With transition-state theory on rev-vdW-DF2//r2SCAN+rVV10 (no better than guessing on published processes), we obtain for the initial uptake of tetrakis(dimethylamido)hafnium with no inhibitor on bare W(110) versus hydroxylated rutile SnO2(110), with 4.7 terminal OH and 4.7 bridging OH per nm² (precursor at 10 Pa) (remark: this method missed its lab check on sticking probabilities; first steps on ideal surfaces, not a film's selectivity; this approach missed its lab check on selectivity; uptake on SnO2 may be too high; uptake on W(110) may be too high) a log10[uptake rate on W(110) / uptake rate on SnO₂] at 150 °C of 0.0, a log10[uptake rate on W(110) / uptake rate on SnO₂] at 250 °C of 0.0 and a log10[uptake rate on W(110) / uptake rate on SnO₂] at 350 °C of 0.0.